Computed values

HSE06 on r2SCAN+rVV10 geometries predicts that wurtzite Al0.67Sc0.33N:Ti with 12.5% cation-site substitution and 4.17% of cation sites vacant for charge compensation (relaxed lattice parameters and positions (zero stress), one Al24Sc16Ti6N48 SQS, no configurational averaging) (remark: this method missed its lab check) has a calculated band gap (counting any defect levels) of 3.27 eV. PBEsol gives monoclinic ZrO2, space group P21/c (coherent with the (001) plane of the polar phase at +3% biaxial strain, in its own most stable orientation) (remark: not checked against measurements) a calculated band gap of 3.64 eV. HSE06 on r2SCAN+rVV10 geometries gives t-HfO2:Mg (P42/nmc) with 3.12% Mg on the cation sublattice and 1.56% charge-compensating V_O on the O sublattice (on a (111) polar-phase template at +1% epitaxial strain, in its own energetically favored orientation, one Hf31MgO63 quasirandom configuration) (remark: not checked against measurements; the tetragonal cell is distorted, and is tetragonal only on average) a calculated band gap (counting any defect levels) of 5.95 eV. r²SCAN gives polar orthorhombic (Pca21) HfO2 with Zr on 75% of the cation sites, with the dopants filling adjacent cation planes in turn, normal to the polar phase's b axis (stress-free, Zr24Hf8O64 cell) a calculated band gap (counting any defect levels) of 4.50 eV. rev-vdW-DF2 gives rutile ZnF2 [P42/mnm] (remark: on a k-mesh that can miss the band edges) a calculated band gap of 3.55 eV. As measured, ZnF2 (P42/mnm) has a band gap of 7.0 eV. HSE06 on r2SCAN+rVV10 geometries gives ZrO2 + 3.12 at.% Mg (cation basis), orthorhombic Pbca, antipolar, with 1.56% of O sites empty to balance the dopant charge (on a (111) polar-phase template at -1% epitaxial strain, in its own energetically favored orientation, one Zr31MgO63 quasirandom configuration) (remark: not checked against measurements) a calculated band gap (counting any defect levels) of 5.24 eV. HSE06 on r2SCAN+rVV10 geometries predicts that vacancy-compensated antipolar Pbca-Hf0.5Zr0.5O2 (12.5 cation% La, 6.25 cation% Ge, 3.12% of O sites vacant) (relaxed lattice parameters and positions (zero stress), one Hf13Zr13La4Ge2O62 SQS, no configurational averaging) (remark: not checked against measurements) has a calculated band gap (counting any defect levels) of 5.28 eV. HSE06 on r2SCAN+rVV10 geometries predicts that antipolar orthorhombic (Pbca) HfO2 with Ce on 12.5% of the cation sites, with the dopants clustered on neighbouring sites (unstrained Hf28Ce4O64 supercell) (remark: not checked against measurements) has a calculated band gap (counting any defect levels) of 4.02 eV. PBEsol predicts that Ba-doped SrTiO3 perovskite (3 Ba replacing Sr per 4 f.u.) (lowest arrangement found, (110) film clamped to the lattice of SrRuO3, space group Pmm2) (remark: not checked against measurements; for one orientation of the dopants) has a calculated band gap of 2.01 eV. HSE06 on r2SCAN+rVV10 geometries gives rs-AlN doped with 4.17 cation% Ti and 4.17 anion% C (relaxed lattice parameters and positions (zero stress), one Al46Ti2C2N46 SQS, no configurational averaging) (remark: this method missed its lab check) a calculated band gap (counting any defect levels) of 3.28 eV. PBEsol predicts that monoclinic (P21/c) ZrO2 with Al on 6.25% of the cation sites, Y on 6.25% of the cation sites and compensating vacancies on 3.12% of the O sites (stress-free, one quasi-random Zr28Al2Y2O62 cell) (remark: not checked against measurements) has a calculated band gap (counting any defect levels) of 3.55 eV. HSE06 on r2SCAN+rVV10 geometries gives polar orthorhombic (Pca21) HfO2 with Zr on 50% of the cation sites, with the dopants filling adjacent cation planes in turn, normal to the polar phase's b axis (stress-free, Hf16Zr16O64 cell, uniform polarization reversal through the tetragonal structure) a calculated band gap (at the transition state) of 6.03 eV. HSE06 predicts that tetragonal (P42/nmc) HfO2 with Cr on 6.25% of the cation sites and compensating vacancies on 1.56% of the O sites (stress-free, one quasi-random Hf30Cr2O63 cell) (remark: not checked against measurements; the tetragonal cell is distorted, and is tetragonal only on average) has a calculated band gap (counting any defect levels) of 4.22 eV. r²SCAN predicts that Gd-doped wurtzite AlN with Gd on 25% of cation sites (relaxed lattice parameters and positions (zero stress), one Al36Gd12N48 SQS, no configurational averaging) (remark: the same calculation in HSE06 missed its lab check; 4f levels left out) has a calculated band gap (counting any defect levels) of 3.15 eV. HSE06 on r2SCAN+rVV10 geometries gives tetragonal (P42/nmc) Hf0.5Zr0.5O2 with Be on 3.12% of the cation sites and compensating vacancies on 1.56% of the O sites (clamped to the polar phase's (001) plane at 0% biaxial strain, in its own lowest orientation, one quasi-random Zr16Hf15BeO63 cell) (remark: not checked against measurements; the tetragonal cell is distorted, and is tetragonal only on average) a calculated band gap (counting any defect levels) of 5.69 eV. r2SCAN+rVV10 predicts that polar orthorhombic (Pca21) ZrO2 with Y on 6.25% of the cation sites and compensating vacancies on 1.56% of the O sites (clamped to the polar phase's (001) plane at -1% biaxial strain, in its own lowest orientation, one quasi-random Zr30Y2O63 cell) (remark: not checked against measurements) has a calculated band gap (counting any defect levels) of 3.74 eV. r²SCAN gives monoclinic (P21/c) HfO2 with La on 6.25% of the cation sites and Ta on 6.25% of the cation sites (stress-free, one quasi-random Hf28La2Ta2O64 cell) (remark: not checked against measurements) a calculated band gap (counting any defect levels) of 4.08 eV. r2SCAN+rVV10 predicts that t-ZrO2:Sm (P42/nmc) with 6.25% Sm on the cation sublattice and 1.56% charge-compensating V_O on the O sublattice (relaxed lattice parameters and positions (zero stress), one Zr30Sm2O63 SQS, no configurational averaging) (remark: not checked against measurements; 4f levels left out) has a calculated band gap (counting any defect levels) of 4.52 eV. HSE06 on r2SCAN+rVV10 geometries gives t-ZrO2:Ca (P42/nmc) with 3.12% Ca on the cation sublattice and 1.56% charge-compensating V_O on the O sublattice (on a (111) polar-phase template at +3% epitaxial strain, in its own energetically favored orientation, one Zr31CaO63 quasirandom configuration) (remark: not checked against measurements; the tetragonal cell is distorted, and is tetragonal only on average) a calculated band gap (counting any defect levels) of 5.26 eV. HSE06 on r2SCAN+rVV10 geometries gives a 4-layer stack of H-MoTe2 in AbA BcB CbC AcA stacking (stacking order: bottom → top, anions: uppercase) (remark: not checked against measurements) a calculated band gap of 1.34 eV. HSE06 on r2SCAN+rVV10 geometries predicts that a rutile (110) TiO2/SnO2 SL (bilayer period of 3 + 1 cation planes, mechanically free, symmetry P1) (remark: not checked against measurements; the rutile cell can't hold a distortion that may lower it) has a calculated band gap of 3.63 eV. r2SCAN+rVV10 gives gallium-doped Hf0.5Zr0.5O2, monoclinic P21/c polymorph, 6.25% cation-site substitution, 1.56% of O sites vacant as compensation (on a (111) polar-phase template at -2% epitaxial strain, in its own energetically favored orientation, one Hf15Zr15Ga2O63 quasirandom configuration) (remark: not checked against measurements; the monoclinic phase is strongly distorted) a calculated band gap (counting any defect levels) of 4.32 eV. PBEsol predicts that P21/c Hf0.5Zr0.5O2 with 6.25% of the cations replaced by Si (on a (001) polar-phase template at -2% epitaxial strain, in its own energetically favored orientation, one Hf15Zr15Si2O64 quasirandom configuration) (remark: not checked against measurements; the monoclinic phase is strongly distorted) has a calculated band gap (counting any defect levels) of 4.00 eV. HSE06 on r2SCAN+rVV10 geometries gives Hf0.5Zr0.5O2 + 3.12 at.% Mg (cation basis), orthorhombic Pbca, antipolar, with 1.56% of O sites empty to balance the dopant charge (relaxed lattice parameters and positions (zero stress), one Zr16Hf15MgO63 SQS, no configurational averaging) (remark: not checked against measurements) a calculated band gap (counting any defect levels) of 5.44 eV. HSE06 on r2SCAN+rVV10 geometries gives P42/nmc HfO2 containing 6.25 cation% La, 6.25 cation% Gd and compensating vacancies on 3.12% of O sites (relaxed lattice parameters and positions (zero stress), one Hf28La2Gd2O62 SQS, no configurational averaging) (remark: not checked against measurements; the tetragonal cell is distorted, and is tetragonal only on average; 4f levels left out) a calculated band gap (counting any defect levels) of 5.83 eV. PBEsol gives layered hexagonal (held flat) GaN with Y on 16.7% of the cation sites (clamped to the wurtzite phase's (0001) plane at 0% biaxial strain, one quasi-random Ga40Y8N48 cell) (remark: the same calculation in HSE06 missed its lab check) a calculated band gap (counting any defect levels) of 1.64 eV. HSE06 on r2SCAN+rVV10 geometries predicts that HfO2 in the polar orthorhombic Pca2_1 structure with Gd replacing 6.25% and Ce replacing 3.12% of the cations, charge-balanced by vacancies on 1.56% of the O sites (relaxed lattice parameters and positions (zero stress), one Hf29Gd2CeO63 SQS, no configurational averaging) (remark: not checked against measurements; 4f levels left out) has a calculated band gap (counting any defect levels) of 3.56 eV. r²SCAN gives rock salt Ga0.75Sc0.25N with Lu on 8.33% of the cation sites (stress-free, one quasi-random Ga32Sc12Lu4N48 cell) (remark: the same calculation in HSE06 missed its lab check) a calculated band gap (counting any defect levels) of 1.65 eV. HSE06 on r2SCAN+rVV10 geometries predicts that Mg and Mo co-doped wurtzite AlN (12.5% and 4.17% of cation sites, respectively) (stress-free, one Al40Mg6Mo2N48 SQS, most favourable unconstrained ferroelectric reversal path identified in a cell of 48 f.u.) has a calculated band gap (at the transition state) of 1.82 eV. HSE06 on r2SCAN+rVV10 geometries gives aluminum-doped ZrO2, monoclinic P21/c polymorph, 6.25% cation-site substitution, 1.56% of O sites vacant as compensation (on a (001) polar-phase template at -2% epitaxial strain, in its own energetically favored orientation, one Zr30Al2O63 quasirandom configuration) (remark: not checked against measurements) a calculated band gap (counting any defect levels) of 5.16 eV. HSE06 predicts that wurtzite GaN with La on 8.33% of the cation sites (stress-free, one quasi-random Ga44La4N48 cell) (remark: this method missed its lab check) has a calculated band gap (counting any defect levels) of 2.77 eV. PBEsol predicts that Gd-doped wurtzite GaN with Gd on 33.3% of cation sites ((0001)-oriented film at -1% biaxial strain, single Ga32Gd16N48 special quasirandom structure) (remark: the same calculation in HSE06 missed its lab check; 4f levels left out) has a calculated band gap (counting any defect levels) of 1.70 eV.